Simulation summary

r2SCAN+rVV10//rev-vdW-DF2 gives the elementary step HCOOH* → HCO* + OH* over Ru(10-15) at a PhEt precoverage of 1.8 per nm² (1.69 nm² cell, PhEt: ethylbenzene) (remark: the same calculation in rev-vdW-DF2 missed its lab check on clean surfaces' barriers; an adsorbed state may be short-lived) an energy barrier for the surface reaction from the adsorbed initial state of 0.28 eV. r2SCAN+rVV10//rev-vdW-DF2 gives the reaction IrCp(CO)2* → IrCp(CO)* + CO* on Ir(111) precovered with 5.0 O per nm² (supercell area of 1.61 nm²) (remark: the same calculation in rev-vdW-DF2 missed its lab check on clean surfaces' barriers; an adsorbate's ring lies on the surface, and has nearly left its metal) an energy barrier for the surface reaction from the adsorbed initial state of 0.56 eV. optB88-vdW//rev-vdW-DF2 predicts that H2O2* dissociation to 2 OH* on Mo(110) pre-covered with 8.9 Cl atoms/nm² (supercell area of 1.12 nm²) (remark: the same calculation in rev-vdW-DF2 missed its lab check on clean surfaces' barriers; an adsorbed state may be short-lived; only a state on top of the layer, and a chemisorbed one may have been missed; the barrier may be too high, as the path starts above the reactants' lowest state; the layer rearranges into a higher form than its reference, and a lower one may exist; the saddle is mainly another motion than the bond's breaking) has an energy barrier for the surface reaction from the adsorbed initial state of 0.97 eV.